At the CCSD(T)//ωB97X-D3(BJ) level, the gas-phase dissociative electron attachment e⁻ + SiH3(NEtMe) → SiH2(NEtMe)⁻ + H (remark: not checked against measurements) shows a thermochemical threshold E_th(0 K) of 2.65 eV.
At the ωB97M-V//ωB97X-D3(BJ) level, the gas-phase dissociative ionization e⁻ + Nb(NEt2)2 → Nb(NEt2)⁺ (rearranged) + NEt2 + 2 e⁻ (remark: not checked against measurements) shows a thermochemical threshold E_th(0 K) of 9.22 eV.
According to r²SCAN-D4//ωB97X-D3(BJ), the gas-phase dissociative ionization e⁻ + Ni(EtCp)(OH) → Ni(EtCp) + OH⁺ + 2 e⁻ (remark: not checked against measurements) has a thermochemical threshold E_th(0 K) of 17.41 eV.
According to B2GP-PLYP-D3(BJ)//ωB97X-D3(BJ), the gas-phase dissociative electron attachment e⁻ + APTES → CH3CH2OSi(CH2CH2)(OCH2CH3)2⁻ (rearranged) + CH2NH2 (parent molecule: (3-aminopropyl)triethoxysilane) (remark: not checked against measurements) has a thermochemical threshold E_th(0 K) of 2.81 eV.
At the ωB97M-V//ωB97X-D3(BJ) level, the gas-phase ion-pair formation e⁻ + BCl2(NEt2) → BCl2⁻ + NEt2⁺ (rearranged) + e⁻ (remark: not checked against measurements) shows a thermochemical threshold E_th(0 K) of 9.09 eV.
At the B2GP-PLYP-D3(BJ)//ωB97X-D3(BJ) level, the gas-phase ion-pair dissociation e⁻ + CFClI2 → CFI2⁺ + Cl⁻ + e⁻ (remark: not checked against measurements) shows a thermochemical threshold E_th(0 K) of 7.14 eV.
According to r²SCAN-D4//ωB97X-D3(BJ), the electron-induced loss of a singly charged chlorine cation from gas-phase CClBr2I leaving neutral CBr2I and 2 free electrons has a thermochemical threshold E_th(0 K) of 15.71 eV.
At the ωB97M-V//ωB97X-D3(BJ) level, the AlH(OH)⁺ + OH⁻ channel in the electron-impact ion-pair dissociation of gas-phase AlH(OH)2 (remark: not checked against measurements) shows a thermochemical threshold E_th(0 K) of 10.82 eV.